1. aminated monoclinic HfO₂(001) with 3.8 bridging NH₂ and 3.8 bridging OH per nm², recoil ejection of O from the surface, O atom 2.63 Å below the topmost atom, with 3 O-Hf bonds to the surface, 12.42 eV recoil along the outward surface normal, 1.06 nm² cell, 0 K, single trajectory: r²SCAN molecular dynamics perpendicular kinetic energy E⊥ of O at 4.45 fs 11.63 eV, perpendicular kinetic energy E⊥ of O at 9.15 fs 9.94 eV, perpendicular kinetic energy E⊥ of O at 13.42 fs 8.02 eV, perpendicular kinetic energy E⊥ of O at 19.33 fs 5.58 eV, perpendicular kinetic energy E⊥ of O at 26.44 fs 4.02 eV, perpendicular kinetic energy E⊥ of O at 33.15 fs 3.26 eV
2. initially bare Ge(100), with buckled dimers (p(2×2)), then modified (added O: 0.8 per nm²), recoil ejection of O from the surface, kick along the outward normal to the O atom, which has 2 O-Ge bonds to the surface and is outermost, 1.28 nm² cell at 0 K, one trajectory after a recoil of 7.036 eV: r²SCAN molecular dynamics perpendicular kinetic energy E⊥ of O at 5.98 fs 6.03 eV, perpendicular kinetic energy E⊥ of O at 12.84 fs 3.90 eV, perpendicular kinetic energy E⊥ of O at 20.2 fs 2.15 eV, perpendicular kinetic energy E⊥ of O at 32.3 fs 1.24 eV, perpendicular kinetic energy E⊥ of O at 47.17 fs 0.85 eV, perpendicular kinetic energy E⊥ of O at 64.37 fs 0.61 eV